Computed values

formula & symmetry & functional & lightness (L*) & a* & b* & chroma C* \\
\hline
hafnium nickel silicide Hf$_{2}$Ni$_{2}$Si$_{3}$ & Cmcm & r2SCAN & 78 & 0.00 & 5 & 5 \\
Sc$_{2}$Zr$_{3}$Zn$_{2}$ intermetallic & R3m & r2SCAN & 82 & -3 & 3 & 5 \\
La3Ag9Al2 & Immm & r2SCAN & 84 & -2 & 6 & 7 \\
Sc$_{2}$CuAg intermetallic & P4/mmm & r2SCAN & 68 & 11 & 7 & 13 \\
Zr2Cu2Al & Cmmm & r2SCAN & 78 & 0.00 & 3 & 3 \\
MgAg$_{6}$ intermetallic & R$\bar{3}$m & r2SCAN & 98 & -1 & 3 & 3 \\
hafnium nickel germanide Hf$_{3}$Ni$_{2}$Ge$_{3}$ & Cmcm & r2SCAN & 74 & 0.00 & 4 & 4 \\
Pd6Ga2P & P-62m & r2SCAN & 81 & -6 & 6 & 8 \\
Sr$_{3}$Mg$_{6}$In$_{5}$ intermetallic & Immm & r2SCAN & 86 & 0.00 & 2 & 2 \\
ScCuSn intermetallic & P6$_{3}$mc & r2SCAN & 78 & 3 & 7 & 8 \\
Bi$_{2}$O$_{2}$(BO$_{3}$) & Cmc2$_{1}$ & r2SCAN & 42 & -6 & -2 & 6 \\
Sr$_{3}$Ag$_{2}$Bi$_{3}$ intermetallic & Cmcm & r2SCAN+rVV10 & 71 & 1 & -6 & 6 \\